- InTl2Cs3 (C2/m): PBE magnetization M 0.00 μB/atom
- IrMn2 (P4/mmm): r2SCAN (remark: the magnetic order is undecided) magnetization M 0.07 μB/atom
- AuK3Ge4 (Pmmn): PBE magnetization M 0.00 μB/atom
- SnCaBa (P-62m): PBE magnetization M 0.00 μB/atom
- lutetium oxyfluoride (LuOF) (R-3m): HSE06+D3 magnetization M 0.00 μB/atom
- Be2SrP2 (I4/mmm): PBE magnetization M 0.00 μB/atom
- CuMgYP2 (P3m1): r²SCAN+rVV10 magnetization M 0.00 μB/atom
- Sn2Au2ZrNa (I-42d): r2SCAN magnetization M 0.00 μB/atom
- Be3B2O6 (P31m): r2SCAN magnetization M 0.00 μB/atom
- Nb2EuBaO6 (P4/mmm): r2SCAN (remark: the magnetic order is undecided) magnetization M 0.67 μB/atom
- PtMg2O4 (Imma): r²SCAN+rVV10 magnetization M 0.00 μB/atom
- V2PdBr6 (P-31m): r²SCAN+U+rVV10 magnetization M 0.00 μB/atom
- RbVMoCl6 (P1): r²SCAN+U+rVV10 magnetization M 0.00 μB/atom
- Sr2BeP2 (Cmc21): HSE06 magnetization M 0.00 μB/atom
- PbAu2SrBa2 (P-3m1): PBE magnetization M 0.00 μB/atom
- InCo4KAs4 (P4/mmm): r2SCAN magnetization M 0.00 μB/atom